Calculated properties

According to HISS, interstitial hydrogen near the interface between amorphous SiO2 and amorphous InGaZnO4 in model 2 (distance to interface 1 = 0.6 Å, in a-InGaZnO4, CN(O) = 1 at q = +1, CN(In) = 1 and CN(Zn) = 1 at q = -1, E_F - E_VBM(a-InGaZnO4) = 0, μ referenced to H2 molecules) (remark: one site in one model; includes a wider rearrangement of the stack; not checked against measurements) has a formation energy, charge state +1 of -3.71 eV.
At the r2SCAN+rVV10 level, a single Ru adatom on W(110) with Ge in a quarter of its top layer (remark: the added element's arrangement is assumed) shows a d_TS(ad–W), shortest, lowest-barrier hop of 2.25 Å, a h_TS of the easiest hop (zero at the clean surface's outermost atom) of 1.43 Å, an atoms-in-molecules (AIM) charge at the saddle point of the minimum-barrier hop of -0.45 e and an unsigned Hirshfeld spin moment of the adatom in the transition state for the easiest hop of 0.24 Bohr magnetons.
According to PBE0-D3(BJ)//ωB97X-D3(BJ), the gas-phase dissociation HfH3(SH) → HfH3 + SH (remark: not checked against measurements) has a BDE at 0 K of 4.28 eV.
At the transition-state theory on rev-vdW-DF2//r2SCAN+rVV10 level, H2 adsorbed on a full inhibitor layer of benzenethiol (bound by PhSH + NH2* → C6H5S* + NH3; 3.4 per nm²) on amorphous Si3N4 with 4.3 NH2 and 4.3 NH per nm² (1.16 nm² cell, gas at 10 Pa) (remark: r2SCAN+rVV10 missed its lab check on layers' densities and losses; one patch of a glass that a learned potential made; the slab has a lower form) shows a log10 θ_eq of the intact molecule at 250 °C, neglecting reactions of -7.7.